DFT results

[MS-PBEl] magnesium scandium hafnium nitride (MgScHf2N) in P4/mmm, #123: enthalpy of formation = -0.67 eV/atom
[SevenNet-l3i5+D3(BJ) (machine-learned potential)] rubidium azide in P4/mmm, #123: enthalpy of formation = -0.27 eV/atom [experimental value: RbN3 (I4/mcm): formation enthalpy -0.42 kJ/mol (298 K)]
[DFT-r2SCAN] ordered Mg0.25Hg0.5Zn0.25Te0.5S0.5 in Fmm2, #42: enthalpy of formation = -0.59 eV/atom
[SCAN+rVV10] intermetallic Nb6IrPt in Pm-3, #200: enthalpy of formation = -0.59 eV/atom
[DFT-HSE06] ordered LiIn0.5Ga0.5Se2 in I-42m, #121: enthalpy of formation = -1.02 eV/atom
[PET-MAD-S 1.6 (machine-learned potential)] Zn7S5Te2 in R3m, #160: enthalpy of formation = -0.84 eV/atom
[MACE-MPA-0 (machine-learned potential)] Sr2SnS3Se in Ama2, #40: enthalpy of formation = -1.38 eV/atom
[DFT-HSE06] intermetallic Mg2ScSn in P4/mmm, #123: enthalpy of formation = -0.41 eV/atom
[PET-OMAD-S (machine-learned potential)] niobium germanide (Nb2Ge) in P-62m, #189: enthalpy of formation = -0.44 eV/atom
[RPA@r2SCAN] zinc nitride (ZnN2) in C2/m, #12: enthalpy of formation = 0.32 eV/atom
[MS2] ordered K2Si0.5Ge0.5As2 in I222, #23 (remark: doubtful: it includes the strain energy of another functional's geometry): enthalpy of formation = -0.46 eV/atom
[DFT-r2SCAN] ScC3O6H3 in R3m, #160: enthalpy of formation = -1.46 eV/atom
[DFT-PBEsol] intermetallic PdCu4In in F-43m, #216: enthalpy of formation = -0.10 eV/atom
[SOGGA] PbSnSSe in R3m, #160: enthalpy of formation = -0.48 eV/atom
[DFT-PBEsol] intermetallic Ti3MoNi2 in P4/mmm, #123: enthalpy of formation = -0.31 eV/atom
[DFT-HSE06] HfMo3CN3 in Amm2, #38 (remark: doubtful: it includes the strain energy of another functional's geometry): enthalpy of formation = -0.46 eV/atom